Q: What does rev-vdW-DF2 give for a neutral Mg-site vacancy (next to 1 Ir, 3 Mg and 3 Pd) in Mg6IrPd2 (P-3m1) (36-atom host supercell)?
A: The near-Fermi-level density of states (DOS, window half-width ≈ 0.4 eV) is 0.385 states/eV per atom.

Task: estimate the hybrid DFT (HSE06) result for Bi substituting for V in Ta4VN5 (P-6m2) (1 in 4).
Answer: near-Fermi-level density of states (DOS, window half-width ≈ 0.4 eV) 0.115 states/eV per atom

Q: What does HSE12s give for a neutral Zr-site vacancy (site 3 of 4) in Zr3CN2 (P-6m2) (36-atom host supercell)?
A: The near-Fermi-level density of states (DOS, window half-width ≈ 0.4 eV) is 0.246 states/eV per atom.

Task: estimate the rMS-RPBEl result for a neutral Cu-site vacancy (site 3 of 4) in Pt2NiCu9 (Cmmm) (24-atom host supercell).
Answer: near-Fermi-level density of states (DOS, window half-width ≈ 0.4 eV) 0.654 states/eV per atom

Task: estimate the hybrid DFT (HSE06) result for a Te-for-Se substitution (3-fold site) in SrMo6Se8 (R-3) (substitution level 1/16).
Answer: near-Fermi-level density of states (DOS, window half-width ≈ 0.4 eV) 0.297 states/eV per atom

Task: estimate the DFT-PBEsol result for a Hf-for-Nb substitution (next to 3 C and 3 N) in Nb2MoCN2 (P3m1) (substitution level 1/8).
Answer: near-Fermi-level density of states (DOS, window half-width ≈ 0.4 eV) 0.266 states/eV per atom

Task: estimate the OFR2 result for neutral Sc on the In site (13-fold site) in SrSc2In3 (P4/mmm) (24-atom host supercell).
Answer: near-Fermi-level density of states (DOS, window half-width ≈ 0.4 eV) 0.872 states/eV per atom

Q: What does r2SCAN+rVV10 give for Ti2WMoTe8 (P-6m2)?
A: The near-Fermi-level density of states (DOS, window half-width ≈ 0.4 eV) is 0.315 states/eV per atom.

Q: What does DFT-PBEsol give for Rh at a substitutional site in Co (Fm-3m) (substitution level 1/27)?
A: The near-Fermi-level density of states (DOS, window half-width ≈ 0.4 eV) is 1.142 states/eV per atom, the spin polarization ratio near the Fermi energy is -58.66 %, the cell spin magnetic moment is 43.72 μB and the maximum spin magnetic moment on a single atom is 1.723 μB.

Q: What does DFT-PBEsol give for PtAu3 (C2/m)?
A: The near-Fermi-level density of states (DOS, window half-width ≈ 0.4 eV) is 0.328 states/eV per atom.

Task: estimate the SOGGA result for neutral Al on the In site in La6In2Al (P31m) (27-atom host supercell).
Answer: near-Fermi-level density of states (DOS, window half-width ≈ 0.4 eV) 1.262 states/eV per atom

Task: estimate the r2SCAN+SOC result for a neutral Pd vacancy in ScPd2AgGa2 (P-3m1) (36-atom cell).
Answer: near-Fermi-level density of states (DOS, window half-width ≈ 0.4 eV) 0.438 states/eV per atom

Task: estimate the DFT (r2SCAN) result for ZrCoZn (P2_1/m).
Answer: near-Fermi-level density of states (DOS, window half-width ≈ 0.4 eV) 0.579 states/eV per atom

Q: What does r2SCAN+rVV10 give for GeBiGaTe4 (C2/m)?
A: The near-Fermi-level density of states (DOS, window half-width ≈ 0.4 eV) is 0.301 states/eV per atom.

Q: What does HISS give for a neutral Sc vacancy (site 5 of 5) in Sc12GaAl3 (P4/mmm) (32-atom cell)?
A: The near-Fermi-level density of states (DOS, window half-width ≈ 0.4 eV) is 0.979 states/eV per atom.

Q: What does DFT (LDA) give for a Ga-for-Al substitution (site 3 of 4) in Ti5Mo3Al4N4 (P3m1) (doped with 25% gallium)?
A: The near-Fermi-level density of states (DOS, window half-width ≈ 0.4 eV) is 0.552 states/eV per atom.

Task: estimate the DFT (r2SCAN) result for a neutral Sn-on-Au antisite (next to 1 Au, 1 In and 6 Sn) in Au4In3Sn2Sb (P3m1) (30-atom cell).
Answer: near-Fermi-level density of states (DOS, window half-width ≈ 0.4 eV) 0.365 states/eV per atom

Task: estimate the DFT-PBEsol result for a neutral Si vacancy (5-fold site) in Ca2Rh4AlSi3 (P-4m2) (40-atom cell).
Answer: near-Fermi-level density of states (DOS, window half-width ≈ 0.4 eV) 0.416 states/eV per atom

Task: estimate the HSEsol result for AuCuSn2 (P-3m1).
Answer: near-Fermi-level density of states (DOS, window half-width ≈ 0.4 eV) 0.276 states/eV per atom

Task: estimate the HISS result for a neutral Zr vacancy (site 3 of 3) in HfZr3 (Pmm2) (32-atom cell).
Answer: near-Fermi-level density of states (DOS, window half-width ≈ 0.4 eV) 0.601 states/eV per atom

Q: What does DFT-PBEsol give for BaMg6Ag4 (P-6m2)?
A: The near-Fermi-level density of states (DOS, window half-width ≈ 0.4 eV) is 0.543 states/eV per atom.

Task: estimate the DFT-PBEsol result for ZrTaNbN (P4/nmm).
Answer: near-Fermi-level density of states (DOS, window half-width ≈ 0.4 eV) 0.664 states/eV per atom and enthalpy of mixing ΔH_mix from the P4/nmm end members ZrNb2N and ZrTa2N -2.578 meV per atom

Q: What does v2-sregTM give for Al substituting for Fe in FeV2O4 (Fd-3m) (1 in 4)?
A: The near-Fermi-level density of states (DOS, window half-width ≈ 0.4 eV) is 0.606 states/eV per atom, the spin polarization ratio near the Fermi energy is 96.66 %, the cell spin magnetic moment is 5 μB and the maximum spin magnetic moment on a single atom is 3.395 μB.

Task: estimate the HSE12s result for Cu substituting for Ni in ScPd2Ni (P4/mmm) (12.5% Cu).
Answer: near-Fermi-level density of states (DOS, window half-width ≈ 0.4 eV) 0.245 states/eV per atom, spin polarization ratio near the Fermi energy -29.25 % and maximum spin magnetic moment on a single atom 1.250 μB